Computed values

| formula | space group | case | method | remark | result |
|---|---|---|---|---|---|
| cubic SrLa2O4 | Fd-3m, no. 227 | O vacancy (V_O) | HSE | further charges may be stable | E(+2/+1) - E_VBM 2.87 eV; E_CBM - E(+2/+1) 2.28 eV; E(+1/0) - E_VBM 4.09 eV; E_CBM - E(+1/0) 1.05 eV |
| tetragonal Mg2CoRh5B2 | P4/mbm, no. 127 | isolated Al solute atom | r²SCAN | it replaces Co; with a chemical potential of -0.5 eV for the replaced atom | enthalpy of solution from the pure element -3.02 eV |
| trigonal Mg2VO3(10-10) slab | P-3m1, no. 164 | MgO-terminated, with VO beneath, from the bulk band edges | HSE | - | E_vac − E_VBM 4.51 eV |
| orthorhombic CdZnS2 | Pna21, no. 33 | S on the Zn site (S_Zn) | r²SCAN with HSE06 band edges | - | no. of unpaired e⁻ (charge +2) 0.00; no. of unpaired e⁻ (charge +1) 1; no. of unpaired e⁻ (charge 0) 0.00; no. of unpaired e⁻ (charge -1) 1; no. of unpaired e⁻ (charge -2) 0.00 |
| tetragonal MgHgCd2S4 | I-42m, no. 121 | Li-on-Mg substitution (Li_Mg) | DD-RSH-CAM | - | E(+1/-1) - E_VBM 1.13 eV; E_CBM - E(+1/-1) 1.66 eV |
| orthorhombic Gd2TiO5(001) slab | - | O-terminated, with Gd beneath, from the bulk band edges | r²SCAN | - | E_vac − E_VBM 5.85 eV |
| trigonal AgMgGaF6 | P-31c, no. 163 | Sr-on-Ag substitution (Sr_Ag), in the growth that favours it most | r²SCAN with HSE06 band edges | further charges may be stable | defect formation energy with EF halfway between the VBM and CBM 0.95 eV |
| monoclinic Mn2Sn3O8(100) slab | C2/m, no. 12 | Mn-terminated, with 2 O beneath | r²SCAN+U | - | direction-averaged surface stress (tensile positive) -1.6 N/m |
| L12 MnZn3(110) slab | Pm-3m, no. 221 | terminated by a half-occupied layer of Zn, with MnZn beneath | r²SCAN | - | change in distance of the outermost Zn atoms from the slab midplane on relaxation -0.07 Å |
| monoclinic IrSiSe(100) slab | P21/c, no. 14 | Se-terminated, with Ir beneath | r²SCAN | - | change in distance of the outermost Se atoms from the slab midplane on relaxation 0.08 Å |
| monoclinic Fe3CoB4(001) slab | Pm, no. 6 | Fe-terminated, with B beneath | r²SCAN | - | work function φ 3.75 eV |
| rhombohedral In3GaO6 | R-3, no. 148 | Ga_In–In_Ga double antisite, charge: 0 | r²SCAN | - | E_f (close antisite pair) 0.68 eV |
| orthorhombic AuAlSe2 | Ibam, no. 72 | As-on-Se substitution (As_Se) | r²SCAN+rVV10 with HSE06 band edges | - | E(0/-1) - E_VBM 0.07 eV; E_CBM - E(0/-1) 1.97 eV |
| triclinic AgOF(010) slab | P-1, no. 2 | F-terminated, with Ag beneath | r²SCAN | - | unoccupied surface-state position below the conduction band edge 0.39 eV; direction-averaged surface stress (tensile positive) 0.1 N/m |
| Hg2ZnS3 | Cmc21 | S on Zn's site | r²SCAN with HSE06 band edges | further charges may be stable | ZPL (e⁻ capture at q = +2) 0.83 eV; lattice reorganization energy λ (e⁻ capture, initial q = +2) 0.42 eV; mean phonon energy ħω for electron capture at q = +2 23 meV; Huang–Rhys factor (lower bound) for electron capture in the +2 charge state 18.5; classical electron capture barrier for charge state +2 0.09 eV; PL peak position for radiative electron capture by the +2 charge state 0.40 eV |
| tetragonal Cu2GaAlTe4 | I-4, no. 82 | Ga vacancy (V_Ga) | r²SCAN+rVV10 with HSE06 band edges | further charges may be stable | E(0/-1) - E_VBM 0.09 eV; E_CBM - E(0/-1) 1.50 eV; E(-1/-2) - E_VBM 0.38 eV; E_CBM - E(-1/-2) 1.21 eV; E(-2/-3) - E_VBM 0.74 eV; E_CBM - E(-2/-3) 0.85 eV |
| orthorhombic C4H3N3O4Zn | Pca21, no. 29 | - | r²SCAN+rVV10 | - | layer thickness between outermost atomic planes 7.20 Å; bulk layer spacing d 6.99 Å; shortest interatomic distance between layers 2.45 Å |
| tetragonal CaCoSi(001) slab | P4/nmm, no. 129 | Ca-terminated, with Si beneath | r²SCAN+rVV10 | - | energy per unit area to cleave the crystal 67.1 meV Å⁻²; direction-averaged surface stress (tensile positive) 0.6 N/m |
| monoclinic SbTe2Se6(40-1) slab | C2/m, no. 12 | Se-terminated, with Te, Se, Se and Sb beneath | r²SCAN+rVV10 | - | work function φ 5.37 eV |
| hexagonal NiNb3S6(10-11) slab | P6322, no. 182 | terminated by a half-occupied layer of Nb, with S, S, Nb, S and Ni beneath | r²SCAN | - | work function φ 4.46 eV |
| tetragonal Sc2AuGa2(100) slab | P4/mbm, no. 127 | Sc-terminated, with Ga beneath | r²SCAN | - | surface energy γ 1.56 J/m2 |
| monoclinic Sr3B2S6 | C2/c, no. 15 | S on the B site (S_B) | r²SCAN with HSE06 band edges | - | no. of unpaired e⁻ (charge +1) 0.00; no. of unpaired e⁻ (charge 0) 1; no. of unpaired e⁻ (charge -1) 0.00; no. of unpaired e⁻ (charge -3) 0.00 |
| YVxAs1−xO4 (x = 0.25) | I41/amd, no. 141 | random-alloy phase | r²SCAN | - | mean separation between nearest-neighbor vanadium and oxygen atoms 1.71 Å; mean separation between nearest-neighbor arsenic and oxygen atoms 1.69 Å |
| Co2Ge | Pnma | dilute As solute | r²SCAN | it replaces Ge | dissolution enthalpy under solute-saturated conditions 0.28 eV; volume change ΔV 0.2 Å³ per solute atom |
| tetragonal La2O2Te | I4/mmm, no. 139 | Mg-on-La substitution (Mg_La), in the growth that favours it most | r²SCAN with HSE06 band edges | - | E_form at the VBM (q = 0) 1.97 eV; E_form at the VBM (q = -1) 1.98 eV |
| Ba2InTaO6 | Fm-3m | Ba vacancy | HSE | - | E(0/-2) - E_VBM 0.56 eV; E_CBM - E(0/-2) 5.32 eV |
| Gd2CoGe2 | C2/m | (20-1) surface, ending in Gd over GdGe | r²SCAN | - | atom-projected moment m of the Gd atoms closest to the surface 7.09 μ_B; atom-projected moment m of the Co atoms closest to the surface 1.42 μ_B |
| Eu2Co12P7 | P-6 | (0001) surface, ending in EuCo6P4 over EuCo6P3 | r²SCAN | - | work function φ 4.27 eV |
| monoclinic BaPtCl6 | C2/c, no. 15 | Ba vacancy (V_Ba) | r²SCAN+rVV10 with HSE06 band edges | - | no. of unpaired e⁻ (charge 0) 2; no. of unpaired e⁻ (charge -1) 1; no. of unpaired e⁻ (charge -2) 0.00 |
| orthorhombic TlVO(SO4)2 | P212121, no. 19 | small electron polaron | r²SCAN | - | trapping energy 0.66 eV; depth of the level below the bottom of the conduction band 1.46 eV; strain energy of the distorted lattice 0.80 eV; barrier height for site-to-site hopping 0.08 eV |
| orthorhombic CuC2N3 | Cmcm, no. 63 | Cd-on-Cu substitution (Cd_Cu) | r²SCAN+rVV10 with HSE06 band edges | - | no. of unpaired e⁻ (charge +1) 0.00; no. of unpaired e⁻ (charge 0) 1; no. of unpaired e⁻ (charge -1) 0.00 |
| TiGe2O6 | C2/c | Ge on Ti's site | r²SCAN with HSE06 band edges | further charges may be stable | E(+1/0) - E_VBM 1.00 eV; E_CBM - E(+1/0) 4.12 eV |